According to PBEsol, Ag$_5$BiPd$_6$(010) surface [Cmmm] (12.5-Å-thick slab) has a workfunction of 4.78 eV. At the HSE06 level, KMg$_2$RbSb$_2$ [P4mm] shows a calculated bandgap energy of 1.75 eV. According to HISS, Hf4BiAsP2 [P-6m2] has a mean density of states in a window of roughly ±0.2 eV centred on E$_F$ of 0.176 states/eV per atom. According to LDA, the (111) surface of Rb2OsF6 [Fm-3m] (14.9 Å film) has a mean density of states in a window of roughly ±0.2 eV centred on E$_F$ of 0.886 states/eV per atom, a spin polarization near the Fermi level of -100 % and a maximum atom-resolved spin moment of 1.536 Bohr magnetons. At the HSE06 level, As$_2$C$_2$HfTa$_3$(11-20) surface [P3m1] (6.6-Å-thick slab) shows a mean density of states in a window of roughly ±0.2 eV centred on E$_F$ of 0.344 states/eV per atom. According to HSE06, Au substituting for Nb (Au$_{Nb}$) in Nb$_3$Te$_4$ [P6$_3$/m] (dopant: Au, 8.33%) has a mean density of states in a window of roughly ±0.4 eV centred on E$_F$ of 0.240 states/eV per atom. At the HSE06 level, a neutral P-site vacancy (V$_{P}$) (site 4 of 4) in ordered In$_{0.875}$Ga$_{0.125}$P [Fmm2] (32-atom cell, chemical potentials of the pure elements) shows a defect formation energy of 3.00 eV. At the r2SCAN+rVV10 level, MgNiRh$_2$(100) surface [I-4m2] (5.6-Å-thick slab) shows a calculated bandgap energy of 0.00 eV. At the SevenNet-0 (machine-learned potential) level, Sb substituting for Te in WMo2S5Te [P3m1] (1 in 7) (remark: doubtful: it includes the strain energy of another functional's geometry) shows an energy of substitution of 0.03 eV. According to r2SCAN+D4, I substituting for Te (I$_{Te}$) (3-fold site) in BiO$_4$Te [P1] (1 of 8 replaced) has an energy of substitution of 3.92 eV. At the PBEsol level, Sc2Ti2Ni7Pd5 [I-42m] shows a mean atomic volume of 13.1 Å3/atom. At the HSE06 level, In$_2$Ni$_6$SbSn [P-6m2] (remark: doubtful: it includes the strain energy of another functional's geometry) shows a formation energy from the elements of -0.17 eV per atom.